We ran r²SCAN+rVV10 on TlRbGe₂Te₃ (P2₁3) (without spin polarization) and found that its average volume per atom is 34.7 Å3/atom.
When HgTeS₃ (Cc) is calculated with r2SCAN, the net magnetization is 0.00 μB per atom.
When Fe₂PbTeO₆ (Cmc2₁) is calculated with r²SCAN+U, the formation energy per atom is -1.46 eV/atom.
We ran r²SCAN+U+rVV10 on Bi2NiO5 (P-1) and found that its average volume per atom is 12.1 Å3/atom.